Computed values

* monoclinic hafnium oxide, Ru dopant on a Hf site, charge -1, spin 1/2, about C1 symmetry, nucleus: Hf with 7 O at 2.04 to 2.24 Å, 3.15 Å from the atom with the most spin: DFT-HSE06 (remark: hardly checked against measurements for such a metal; the isotropic part lacks core polarization) isotropic ¹⁷⁷Hf hyperfine coupling a 17.4 MHz, axial ¹⁷⁷Hf hyperfine coupling b (A∥ = a + 2b) 0.54 MHz